Simulation summary

formula; symmetry; case; method; result
Ti₄Co₇Ge₆; Im3̄m; -; DFT-LDA; density of electronic states g(E) within roughly 0.4 eV on either side of the Fermi level 0.762 states/eV per atom
Y₃Rh₃In₂; P6₃/mcm; point defect Sn_In, on 1 of 8 sublattice sites; BLYP; density of electronic states g(E) within roughly 0.4 eV on either side of the Fermi level 0.660 states/eV per atom
Fe₄Pt₅Ni; P4/mmm; -; HSE06 hybrid DFT; "density of electronic states g(E) within roughly 0.4 eV on either side of the Fermi level 0.415 states/eV per atom; near-E_F spin polarization -49.42 %; maximum local spin moment 3.530 μB"
La₂Pd₂Pb; P4/mbm; point defect Al_Pb, on 1 of 6 sublattice sites; r2SCAN meta-GGA; density of electronic states g(E) within roughly 0.4 eV on either side of the Fermi level 0.560 states/eV per atom
MgTaRu₂; Fm3̄m; point defect Mg_Ta[0], supercell size: 32 atoms; r2SCAN meta-GGA; density of electronic states g(E) within roughly 0.4 eV on either side of the Fermi level 0.728 states/eV per atom
CuCd₆InO₈; P4̄2m; point defect Zn_Cd (site 3 of 3), on 1 of 12 sublattice sites; N12; "density of electronic states g(E) within roughly 0.4 eV on either side of the Fermi level 0.200 states/eV per atom; near-E_F spin polarization -38.11 %; M_tot per cell 0.746 μB; maximum local spin moment 0.263 μB"
ErIr₂Si₂; I4/mmm; point defect Rh_Ir, dopant: Rh, 10%; HISS; "density of electronic states g(E) within roughly 0.4 eV on either side of the Fermi level 0.213 states/eV per atom; near-E_F spin polarization 0.98 %; M_tot per cell 14.99 μB; maximum local spin moment 3.012 μB"
Y₅Ir₃; P6₃/mcm; -; BEEF-vdW; density of electronic states g(E) within roughly 0.4 eV on either side of the Fermi level 0.719 states/eV per atom
Sc₄RhNi₂Zn; R3̄m; -; DFT (PBEsol); density of electronic states g(E) within roughly 0.4 eV on either side of the Fermi level 0.677 states/eV per atom
Hf₄NbC₄N; R3̄m; point defect Zr_Hf (next to 6 C), on 1 of 16 sublattice sites; DFT (PBEsol); density of electronic states g(E) within roughly 0.4 eV on either side of the Fermi level 0.231 states/eV per atom
ScAu₄Zn₃; P4/mmm; point defect V_Zn[0] (site 2 of 3), supercell size: 32 atoms; DFT (PBEsol); density of electronic states g(E) within roughly 0.4 eV on either side of the Fermi level 0.341 states/eV per atom
ReGa3; P42/mnm; -; BEEF-vdW; density of electronic states g(E) within roughly 0.4 eV on either side of the Fermi level 0.504 states/eV per atom